With harmonic transition-state theory on r2SCAN+rVV10//rev-vdW-DF2, we obtain for dissociation of I from adsorbed SiI2OC(CH3)(CHC(CH3)(O)), leaving SiIOC(CH3)(CHC(CH3)(O))* with I* also adsorbed, on the Ni/Si-terminated (111) facet of NiSi (remark: the same calculation in rev-vdW-DF2 missed its lab check on barriers; no saddle was found on the path) a log10(kf/s⁻¹) at 200 °C of 10.4, a log10(kf/s⁻¹) at 300 °C of 11.1, a log10(kf/s⁻¹) at 400 °C of 11.6 and a log10 of the reverse rate constant in s⁻¹ at 300 °C, per site at unit coverages of 6.2.
With r²SCAN, we obtain for the (11-25)[1-100] symmetric tilt grain boundary in hcp Re (remark: this method missed its lab check) a grain boundary energy of 1.835 J/m^2 and an excess volume divided by interface area, δV of 0.22 Å.
With rev-vdW-DF2, we obtain for CCHC(C)CHCHCC adsorbed on Ru(0001) with a precoverage of 3.9 CO nm⁻² (surface cell area 1.02 nm²) an adsorbate net charge from Bader charge analysis of -1.50 e, a ΔΦ_ads of -0.66 eV and an upper end of the adsorbate's harmonic vibrational spectrum of 3064 cm⁻¹.
With r²SCAN, we obtain for an O atom (neighbours Ga at 1.90 Å (which has 4 O), Ga at 2.04 Å (5 O), Zn at 2.05 Å (4 O); 2.38 Å from the defect) at an O vacancy (charge +2; the missing O was bonded to 2 In, 1 Ga and 1 Zn; nearest metals In at 2.1 Å, Ga at 2.2 Å, Zn at 2.5 Å, Zn at 3.6 Å and In at 3.6 Å) in amorphous mixed oxide of indium, gallium and zinc in the atomic proportions 1:3:2 (remark: not checked against measurements; a learned potential made the glass; without the cell's charged background, about 0.2 eV higher per unit of positive charge; with the core hole its sign may differ) a ΔEB(O 1s, initial state) with respect to the pristine-film O average of 0.34 eV and an O 1s binding energy shift in the initial-state approximation, relative to the same atom without the defect of 0.66 eV.
With r²SCAN, we obtain for an Mo atom inserted into amorphous SiOCN containing 11% H (defect charge +1, ensemble average over cells) (remark: not checked against measurements; the glass is a bond-switching model; an electronic state is unsure; a lower path may be missing) a migration barrier over 10 Å from the lowest-energy site of 2.02 eV.
Calculations on a Si atom (bonded to C and 3 Cl) of intact adsorbed Si(nPr)Cl3 on bare Mo(110) (coverage 0.89 per nm²) with r2SCAN+rVV10 (remark: at best metastable, as a reacted form is lower) yield a bonded Si–C distance of 1.84 Å, a d_min(Si–Cl) of 2.04 Å, a d_max(Si–Cl) of 2.08 Å and a z − z(top heavy atom of the adsorbate-free surface) of 3.7 Å.
Calculations on the reaction Si-O + H2O → Si-OH + H-O of one molecule with one Si-O bond in organosilicate glass (SiCOH) with CH3/Si = 1/3 (Si30C10O55H30 model) (site selected for a low-energy activated complex, Si–O distance 1.64 Å, first shell of 3 O and 1 C for the attacked Si and 2 Si for the leaving O, Si–O–Si = 124°) with PBE0-D3(BJ) on r2SCAN+rVV10 geometries (remark: the glass is a bond-switching model) yield a calculated Γ-point band gap of the cell before the molecule is introduced of 8.00 eV, a calculated Γ-point band gap of the supercell in the pre-reaction complex of 7.60 eV, a calculated HOMO–LUMO gap of the transition-state cell at Γ of 7.70 eV and a calculated Γ-point band gap of the product supercell of 7.83 eV.
With HSE06, we obtain for a F atom occupying a C lattice site neighboring the F interstitial in 4H-SiC (4H polytype, charge +1, spin 1/2, on the quasi-cubic site of C, about C1 symmetry, nucleus: Si with 1 F at 1.82 Å and 3 C at 1.83 to 1.86 Å, with the most spin) (remark: probably depends on the cell's size; the isotropic part lacks core polarization) a ²⁹Si A-tensor principal component of least magnitude of -23.0 MHz, a median-magnitude eigenvalue of A(²⁹Si) of -23.8 MHz and a ²⁹Si HF tensor principal value Aii (largest in magnitude) of -75.5 MHz.
Calculations on the etch step (*O)SiF3 + H2S(g) → *OH + SiF3(SH)(g) (H2S breaking the last Si-O back bond; once the site has reacted with 2 HF) on noncrystalline SiO2 surface with 4.1 OH per 100 Å² (reacting Si initially has nearest neighbors F at 1.56, 1.57 and 1.57 Å and O at 1.60 Å and loses its bond to the one at 1.60 Å, 1.45 nm² cell) with HSE06-D3(BJ)//r2SCAN+rVV10 (remark: one patch of a glass that a learned potential made; one site of one small amorphous model; the surface is metastable, as it has a lower form) yield a calculated pre-reaction bandgap of the thin slab with surface states of 7.53 eV, a highest occupied level of the slab relative to the vacuum level before reaction of -9.13 eV, an energy of the lowest unoccupied state of the initial slab, referenced to vacuum of -1.60 eV, a calculated gap between the highest occupied and lowest unoccupied levels of the thin slab, surface states included, after the step and loss of any gaseous product of 7.49 eV, a highest occupied orbital energy ε_HOMO of the slab relative to E_vac (post-step, any volatile product removed) of -9.10 eV and a vacuum-aligned lowest unoccupied level of the product slab, free of gaseous products of -1.61 eV.
Calculations on the gas-phase reaction Mg(NH2)2 → Mg(NH2) + NH2 with r2SCAN-D4//PBE0-D3(BJ) (remark: not checked against measurements) yield a bond dissociation enthalpy at 298 K of 328.0 kJ/mol.
With r²SCAN, we obtain for normal Al-O bond near the interface of a-Al2O3 on a-SiO2 (0.6 Å into the amorphous Al2O3 from interface 1, total charge 0, reaction: Al-O + H2O → Al-OH + H-O) (remark: one path at one site in one model; the bonds that change differ from those named; an end point may not be fully relaxed; the path dips below its end; not checked against measurements) an EFS relative to neutral site + H2O(g) of -0.24 eV.
With r²SCAN, we obtain for C_i at the Σ3 (112)[1-10] STGB in CsCl-type RhAl (lowest-energy interstitial site, one solute atom per 0.87 nm²) (remark: not checked against measurements) an energy change on segregation from an interstitial site in bulk RhAl (negative if energetically favourable) of -2.05 eV.